Computed values

compound & case & functional & remark & activation barrier (from the adsorbed state) [eV] & transition-state energy (relative to the separated reactants) [eV] & reverse barrier [eV] & overall barrier (largest rise from any state to a later one) [eV] \\
\hline
amorphous SiO₂ slab terminated with OH at an areal density of 4.1 nm⁻² & etch step (*O)2SiF2 + CH3F(g) → (*O)SiF3 + *OCH3 (CH3F breaking the Si-O back bond; once the site has reacted with 1 HF), cleavage of the 1.61 Å bond of the Si initially coordinated by F at 1.57 and 1.58 Å and O at 1.60 and 1.61 Å, cell area 1.45 nm² & HSE06-D3(BJ)//r2SCAN+rVV10 with a CCSD(T) cluster correction & r2SCAN+rVV10 missed its lab check on barriers; one patch of a glass that a learned potential made; one site of one small amorphous model; the surface is metastable, as it has a lower form & 2.61 & 2.25 & 2.70 & 2.61 \\